{"formula": "cubic BN", "sg": "F-43m", "case": "S_N–Va_N complex, charge +1, spin 1/2, about Cs symmetry, nucleus: B with 2 N at 1.55 Å, 1 S at 1.87 Å and 1 B at 2.00 Å, 2.66 Å from the atom with the most spin", "xc": "r²SCAN on HSE06 geometries", "remark": "a lower, rearranged state exists; in a test radical the isotropic part was over 25% off the all-electron value", "isotropic ¹¹B hyperfine coupling a [MHz]": 139, "axial ¹¹B hyperfine coupling b (A∥ = a + 2b) [MHz]": 12.1}
{"formula": "4H-SiC", "sg": "P63mc", "case": "B on C's site next to interstitial F, 4H polytype, charge -1, spin 1/2, on the quasi-cubic site of C, about Cs symmetry, nucleus: B with 4 Si at 1.91 to 2.03 Å and 1 F at 2.14 Å, part of the defect and with the most spin", "xc": "r²SCAN on HSE06 geometries", "remark": "this charge is never the stable one; in a test radical the isotropic part was over 25% off the all-electron value", "isotropic ¹¹B hyperfine coupling a [MHz]": 60.6, "axial ¹¹B hyperfine coupling b (A∥ = a + 2b) [MHz]": 30.7}